[DFT-r2SCAN] Fe6CoNi in #187 (remark: doubtful): spin polarisation in the vicinity of the Fermi level = -75.04 %
[PET-MAD-S 1.6 (machine-learned potential)] ordered Cd0.25Hg0.5Zn0.25Te in #160: bulk modulus B = 41 GPa
[optB88-vdW] Sc2C in P-3m1: mean atomic volume = 17.8 Å³ per atom
[DFT (LDA)] Y2Mn3FeSi4 in #115: theoretical electronic band gap = 0.00 eV
[DFT-r2SCAN] CaBeSbH in P3m1: second-order elastic constant C13 = 23.26 GPa, second-order elastic constant C33 = 88.44 GPa, second-order elastic constant C44 = 38.28 GPa, Hill-averaged Poisson ratio = 0.195, polycrystalline P-wave velocity = 5.245 km/s, transverse acoustic velocity v_T in polycrystalline form = 3.228 km/s
[PET-MAD-S 1.6 (machine-learned potential)] Li9NTe3 in #221: bulk modulus B = 33 GPa
[TPSS] Au5Sn in #155, -4.5% (11-20) biaxial strain, out-of-plane dimension fixed: near-Fermi-level density of states (DOS, window half-width ≈ 0.2 eV) = 0.263 states/eV per atom
[TASK] Ge2CdS2Te in #164: electron band mass = 0.17 m_0
[DFT-PBEsol] Mo2Re2FeCoGa2 in P-4m2: mean atomic volume = 13.5 Å³ per atom
[DFT-PBEsol] MgNb2S4 in Imm2, at 4 GPa: bulk modulus B = 112 GPa
[EAM (force field)] Fe4Co in #12: mean atomic volume = 11.6 Å³ per atom
[SCAN0] ordered PbZnS1.5Te0.5 in #38, under an applied pressure of 2 GPa: theoretical E_g^dir = 2.379 eV
[DFT (LDA)] Ge4Si5C3 in #156, -0.8% biaxial strain parallel to (0001): near-Fermi-level density of states (DOS, window half-width ≈ 0.4 eV) = 0.144 states/eV per atom
[PET-OMat-S (machine-learned potential)] Ba2La2O5 in #14, +1.5% biaxial strain parallel to (001): mean atomic volume = 19.0 Å³ per atom
[PET-MAD-S 1.6 (machine-learned potential)] Mg2PN3 in Cmc21: bulk modulus B = 153 GPa
[DFT-r2SCAN] Ni3Sn-type Ti3In: theoretical electronic band gap = 0.00 eV